First-principles data

Formula; Symmetry; Method; Result
Sn2CdZnO4; #123; GGA-PBEsol; "C33 190.7 GPa; C44 34.44 GPa; highest phonon frequency at q = 0 for the cell used in the calculation 271.9 1/cm"
Sc2Ge2Se3S2; P-3m1; rVV10; "C33 63.93 GPa; C44 15.94 GPa; highest phonon frequency at q = 0 for the cell used in the calculation 286.7 1/cm"
Lu2ScAlO6; #146; GGA-PBEsol; "C33 229.0 GPa; C44 84.65 GPa; Voigt-Reuss-Hill Poisson ratio ν_VRH 0.301; aggregate compressional wave velocity VP 6.246 km/s; aggregate shear-wave velocity VS 3.330 km/s; elastic-constant Debye temperature TD 488.4 K"
Si5CGe4; #119; GFN1-xTB (tight binding); "C33 138.7 GPa; C44 53.36 GPa"
Cd2Zn3Se2Te3; #160; GGA-PBE; "C33 82.59 GPa; C44 15.49 GPa"
TaSnS2Se2; #156; rev-vdW-DF2; "C33 39.47 GPa; C44 11.41 GPa"
TiRuO4; #109; GGA-PBEsol; "C33 326.0 GPa; C44 114.4 GPa; Voigt-Reuss-Hill Poisson ratio ν_VRH 0.330; aggregate compressional wave velocity VP 8.221 km/s; aggregate shear-wave velocity VS 4.143 km/s; elastic-constant Debye temperature TD 634.8 K"
NaLiTaNbO6; #146; GGA-PBE; "C33 181.1 GPa; C44 37.38 GPa; highest phonon frequency at q = 0 for the cell used in the calculation 889.6 1/cm; energy of mixing ΔE_mix (reference states: NaLiTa2O6 and NaLiNb2O6, both in space group R3) 2.883 meV atom⁻¹; Voigt-Reuss-Hill Poisson ratio ν_VRH 0.255; aggregate compressional wave velocity VP 5.309 km/s"
RuRhAl2; #123; GGA-PBEsol; "C33 371.8 GPa; C44 124.0 GPa; Voigt-Reuss-Hill Poisson ratio ν_VRH 0.266"
TiCoNiSi6; #156; GGA-PBE; "C33 289.8 GPa; C44 98.08 GPa; Voigt-Reuss-Hill Poisson ratio ν_VRH 0.276"
K2MgH2F2; #139; PBE+D3(BJ); "C33 53.48 GPa; C44 15.58 GPa; Voigt-Reuss-Hill Poisson ratio ν_VRH 0.238; aggregate compressional wave velocity VP 5.485 km/s; aggregate shear-wave velocity VS 3.214 km/s; elastic-constant Debye temperature TD 423.3 K"
CsRb2TaO8; #121; r²SCAN; "C33 48.20 GPa; C44 7.86 GPa; highest phonon frequency at q = 0 for the cell used in the calculation 900.1 1/cm; energy of mixing ΔE_mix (reference states: Rb3TaO8 and Cs3TaO8, both in space group I-42m) 3.016 meV atom⁻¹; Voigt-Reuss-Hill Poisson ratio ν_VRH 0.312; aggregate compressional wave velocity VP 3.295 km/s"
SnGeSTe; #160; GGA-PBEsol; "C33 54.71 GPa; C44 40.15 GPa; Voigt-Reuss-Hill Poisson ratio ν_VRH 0.233; aggregate compressional wave velocity VP 3.816 km/s; aggregate shear-wave velocity VS 2.252 km/s; elastic-constant Debye temperature TD 254.3 K"
GeSb2Se4; #160; LDA; "C33 61.72 GPa; C44 40.76 GPa; Voigt-Reuss-Hill Poisson ratio ν_VRH 0.232"
Sr5Ta2Nb2O15; #164; GGA-PBEsol; "C33 199.5 GPa; C44 31.30 GPa; highest phonon frequency at q = 0 for the cell used in the calculation 882.6 1/cm"
NiCuAl; #107; GGA-PBE; "C33 181.5 GPa; C44 106.8 GPa; Voigt-Reuss-Hill Poisson ratio ν_VRH 0.384"
AgCuAl2; #160; GGA-PBE; "C33 181.9 GPa; C44 42.72 GPa; Voigt-Reuss-Hill Poisson ratio ν_VRH 0.322; aggregate compressional wave velocity VP 4.953 km/s; aggregate shear-wave velocity VS 2.539 km/s; elastic-constant Debye temperature TD 338.9 K"
RuNiSi4; #123; GGA-PBE; "C33 204.5 GPa; C44 70.80 GPa"
MoGeSi; #107; GGA-PBEsol; "C33 432.7 GPa; C44 181.8 GPa; Voigt-Reuss-Hill Poisson ratio ν_VRH 0.171; aggregate compressional wave velocity VP 7.388 km/s; aggregate shear-wave velocity VS 4.654 km/s; elastic-constant Debye temperature TD 631.7 K"
LaNbGe3; #194; GGA-PBEsol; "C33 186.7 GPa; C44 68.21 GPa; highest phonon frequency at q = 0 for the cell used in the calculation 275.7 1/cm; Voigt-Reuss-Hill Poisson ratio ν_VRH 0.238; aggregate compressional wave velocity VP 5.190 km/s; aggregate shear-wave velocity VS 3.043 km/s"
Mg4ZnCd3Te8; R3m; GGA-PBEsol; "C33 63.81 GPa; C44 11.57 GPa; highest phonon frequency at q = 0 for the cell used in the calculation 271.0 1/cm; energy of mixing ΔE_mix (reference states: MgCdTe2 and MgZnTe2, both in space group R3m) 1.146 meV atom⁻¹"
Li2AuP; P63/mmc; GGA-PBE; "C33 89.10 GPa; C44 21.38 GPa"
Cu2OSe; #115; GGA-PBE; "C33 204.3 GPa; C44 2.31 GPa"
Ge2Sn3Si3; #160; GGA-PBEsol; "C33 128.6 GPa; C44 34.95 GPa; highest phonon frequency at q = 0 for the cell used in the calculation 373.6 1/cm"
LaThIr6B4; #191; GGA-PBEsol; "C33 288.4 GPa; C44 123.4 GPa; highest phonon frequency at q = 0 for the cell used in the calculation 691.2 1/cm; Voigt-Reuss-Hill Poisson ratio ν_VRH 0.304; aggregate compressional wave velocity VP 5.142 km/s; aggregate shear-wave velocity VS 2.729 km/s"
ZrTi4N5; #166; GGA-PBEsol; "C33 504.8 GPa; C44 218.1 GPa; Voigt-Reuss-Hill Poisson ratio ν_VRH 0.232"
Ni2GaAl2; #156; GGA-PBEsol; "C33 318.2 GPa; C44 85.31 GPa"
MgZnSiGeO6; R3; GGA-PBE; "C33 265.9 GPa; C44 47.31 GPa; highest phonon frequency at q = 0 for the cell used in the calculation 707.2 1/cm; energy of mixing ΔE_mix (reference states: MgZnSi2O6 and MgZnGe2O6, both in space group R3) 6.711 meV atom⁻¹; Voigt-Reuss-Hill Poisson ratio ν_VRH 0.295; aggregate compressional wave velocity VP 7.436 km/s"
Li4CaMgSi2; #160; GGA-PBEsol; "C33 20.01 GPa; C44 21.65 GPa; Voigt-Reuss-Hill Poisson ratio ν_VRH 0.236; aggregate compressional wave velocity VP 5.491 km/s; aggregate shear-wave velocity VS 3.228 km/s; elastic-constant Debye temperature TD 404.5 K"
WTiO4; #119; GGA-PBEsol; "C33 251.4 GPa; C44 60.37 GPa"
Ti3CN2; #164; GGA-PBEsol; "C33 531.3 GPa; C44 218.7 GPa; Voigt-Reuss-Hill Poisson ratio ν_VRH 0.213; aggregate compressional wave velocity VP 10.23 km/s; aggregate shear-wave velocity VS 6.182 km/s; elastic-constant Debye temperature TD 960.6 K"
ScZnAlO4; #160; GGA-PBEsol; "C33 274.6 GPa; C44 52.20 GPa; Voigt-Reuss-Hill Poisson ratio ν_VRH 0.410; aggregate compressional wave velocity VP 7.069 km/s; aggregate shear-wave velocity VS 2.762 km/s; elastic-constant Debye temperature TD 414.9 K"